| Crystal | Space group | System | Method | Remark | Result |
|---|---|---|---|---|---|
| Ta2Ru5Al3 | P-1 | Si substituting for Al (site 1 of 2), 1 in 9 | r2SCAN | - | density of states within about 0.4 eV of the Fermi energy 0.319 states/eV per atom |
| NbCu2 | - | (110)-cut slab, about 10 Å thick ({100} on the underlying cubic axes) | HSE06 | - | vacuum work function 4.12 eV |
| monoclinic MgRuO4 | P2_1/c | - | r2SCAN | - | density of states within about 0.4 eV of the Fermi energy 0.642 states/eV per atom |
| trigonal Rb2NbF6 | P-3m1 | O_{F}, 1 in 18 | r²SCAN+rVV10 | doubtful: the cells may differ in a second way, such as a distortion that only some of them made, so their differences needn't come from the stated change | substitutional energy -1.00 eV |